Simulation summary

Q: What does optB88-vdW give for VP2O7 in No. 1?
A: The largest single-site spin moment (m_max) is 0.970 Bohr magnetons.

Task: estimate the LDA result for a (100) slab of YScGa in No. 129 (8.5 Å thick layer).
Answer: vacuum work function 2.46 eV

Task: estimate the BEEF-vdW result for In substituting for Si in ScPd5Si in P4/mmm (1 in 4) (remark: doubtful: it includes the strain energy of another functional's geometry).
Answer: ΔE_sub 1.84 eV

Q: What does PBEsol give for a (100) slab of Ba2HfS2Se2 in No. 139 (9.8 Å thick layer)?
A: The VBM depth below vacuum is 4.57 eV.

Q: What does r²SCAN give for Nb_Zr (site 1 of 2) in HfZr3O8 in No. 21 (1 out of 12)?
A: The total magnetization of the cell is 1 Bohr magnetons and the largest single-site spin moment (m_max) is 0.539 Bohr magnetons.

Task: estimate the HSE06 result for W substituting for Nb in CsNbCl6 in R-3m (1 in 4).
Answer: calculated widest gap in the density of states around EF 1.476 eV, total magnetization of the cell 1 Bohr magnetons and largest single-site spin moment (m_max) 0.777 Bohr magnetons

Task: estimate the r²SCAN result for TiRuFeGe in No. 216.
Answer: enthalpy of formation -0.50 eV atom⁻¹

Q: What does HSE06 give for La5Ir2Sn in Fmmm?
A: The mean density of states in a window of roughly ±0.4 eV centred on EF is 0.785 states/eV per atom.

Q: What does optB88-vdW give for Fe5Ir7 in No. 65 (remark: not the ground state)?
A: The magnetic moment per atom is 0.99 μ_B/atom.

Task: estimate the EAM (force field) result for Ta4Mo in No. 87.
Answer: elastic stiffness coefficient c44 92.27 GPa, Hill-averaged Poisson ratio 0.334, polycrystalline P-wave velocity 4.438 km/s, shear sound speed (polycrystalline) 2.216 km/s and Debye temperature derived from elastic moduli 285.1 K

Task: estimate the TM result for Li_Hg (site 2 of 2) in MgHg2ZnS4 in No. 156 (1 out of 8) (remark: doubtful: the moment doesn't fit the electron count, so bands are partly filled on this k-mesh).
Answer: total magnetization of the cell 0.555 Bohr magnetons and largest single-site spin moment (m_max) 0.052 Bohr magnetons

Task: estimate the PBEsol result for Hg_Al in RuAl2 in No. 139 (Hg doping level: 25%).
Answer: calculated energy separation between the highest filled and lowest empty states 0.000 eV

Task: estimate the PBEsol result for Ti3Co3Pt2Al2 in No. 12.
Answer: mean density of states in a window of roughly ±0.4 eV centred on EF 0.847 states/eV per atom, DOS spin polarization near EF 5.58 % and largest single-site spin moment (m_max) 1.088 Bohr magnetons

Task: estimate the HSE06 result for a (100) slab of Zr4NbN4 in No. 87 (14.1 Å thick layer).
Answer: vacuum work function 2.44 eV

Task: estimate the HSE06+D3(BJ) result for neutral H_i in SrCdSbBr in No. 166 (32-site supercell, all Δμ = 0 relative to the elemental phases) (remark: doubtful: it includes the strain energy of another functional's geometry).
Answer: E_f 1.32 eV

Task: estimate the r²SCAN+rVV10 result for Ge_Si in wurtz-stannite Cu2FeSiS4 (1 out of 4).
Answer: total magnetization of the cell 16 Bohr magnetons and largest single-site spin moment (m_max) 3.304 Bohr magnetons